DFT results

With r2SCAN+rVV10, we obtain for Ge2Bi2S5 in P-3m1 (P-3m1 order with 14% unlike pairs) a volume per atom of 23.6 Å^3/atom.

Calculations on tetragonal Au1 Ni5 in P4/mmm with r2SCAN+SOC yield a DOS within ~0.2 eV of EF of 1.252 states/eV per atom, a largest local spin magnetic moment μ_spin of 0.756 μB and a largest single-atom μ_orb (magnitude) of 0.066 μB.

Calculations on orthorhombic Ag1 Mo1 Pt1 in Cmmm with DFT (LDA) yield a volume per atom of 15.1 Å^3/atom.

With DFT (LDA), we obtain for tetragonal Re1 W8 in I4/mmm (remark: without LO-TO splitting) a highest phonon wavenumber at q = 0 (without LO–TO splitting) of 203 cm-1.

Calculations on K2In2S3Te in C2 with PET-OMat-S (machine-learned potential) yield a lowest optical phonon frequency at Γ (imaginary shown as negative) of 44.54 cm-1.

Calculations on orthorhombic C1 S2 in Pnma (at 0.5 GPa) with r2SCAN+D3(BJ) yield a volume per atom of 24.4 Å^3/atom.

With MS2, we obtain for NiAs-type AlAs in P63/mmc a DOS within ~0.2 eV of EF of 0.173 states/eV per atom and a ⟨vF⟩ of 7.088 10⁵ m/s.

With SevenNet-l3i5 (machine-learned potential), we obtain for tetragonal Ni1 Pd1 Sn2 in P4mm a lowest optical phonon frequency at Γ (imaginary shown as negative) of 32.69 cm-1.